{"formula": "Sb4Se3Te3", "sg": "C2/m", "xc": "SevenNet-l3i5+D3(BJ) (machine-learned potential)", "remark": "without LO-TO splitting", "highest phonon wavenumber at q = 0 (without LO–TO splitting) [cm⁻¹]": 193}
{"formula": "PtPdSi2", "sg": "Pmc21, orthorhombic", "xc": "PBE", "remark": "without LO-TO splitting", "highest phonon wavenumber at q = 0 (without LO–TO splitting) [cm⁻¹]": 378}
{"formula": "TiWAgCu2", "sg": "I4mm, tetragonal", "xc": "PET-OMat-S (machine-learned potential)", "remark": "without LO-TO splitting", "highest phonon wavenumber at q = 0 (without LO–TO splitting) [cm⁻¹]": 231}
{"formula": "AgInSTe", "sg": "R3m, rhombohedral", "xc": "SevenNet-l3i5 (machine-learned potential)", "remark": "without LO-TO splitting", "highest phonon wavenumber at q = 0 (without LO–TO splitting) [cm⁻¹]": 194}
{"formula": "CsRbTiF6", "sg": "P3m1, trigonal", "xc": "PET-MAD-S 1.6+D3(BJ) (machine-learned potential)", "remark": "without LO-TO splitting", "highest phonon wavenumber at q = 0 (without LO–TO splitting) [cm⁻¹]": 578}
{"formula": "Fe2Co3Al", "sg": "P4/mmm", "xc": "PET-OMat-S (machine-learned potential)", "remark": "without LO-TO splitting", "highest phonon wavenumber at q = 0 (without LO–TO splitting) [cm⁻¹]": 341}
{"formula": "SnSi2Ge3", "sg": "Pmn21", "xc": "SevenNet-l3i5 (machine-learned potential)", "remark": "without LO-TO splitting", "highest phonon wavenumber at q = 0 (without LO–TO splitting) [cm⁻¹]": 426}
{"formula": "MgPt2Al", "sg": "P21, monoclinic", "xc": "PBEsol", "remark": "without LO-TO splitting", "highest phonon wavenumber at q = 0 (without LO–TO splitting) [cm⁻¹]": 351}
{"formula": "NbWTi2O8", "sg": "Immm, orthorhombic", "xc": "SevenNet-l3i5 (machine-learned potential)", "remark": "without LO-TO splitting", "highest phonon wavenumber at q = 0 (without LO–TO splitting) [cm⁻¹]": 680}
{"formula": "ordered Si1.5Ge0.5C", "sg": "I-4m2, tetragonal", "xc": "PBEsol", "remark": "without LO-TO splitting", "highest phonon wavenumber at q = 0 (without LO–TO splitting) [cm⁻¹]": 745}
{"formula": "Li2AgSb", "sg": "Cmcm, orthorhombic", "xc": "PET-OMat-S (machine-learned potential)", "remark": "without LO-TO splitting", "highest phonon wavenumber at q = 0 (without LO–TO splitting) [cm⁻¹]": 350}
{"formula": "Hf2TiC3", "sg": "P-3m1, trigonal", "xc": "PET-OMAD-S (machine-learned potential)", "remark": "without LO-TO splitting", "highest phonon wavenumber at q = 0 (without LO–TO splitting) [cm⁻¹]": 668}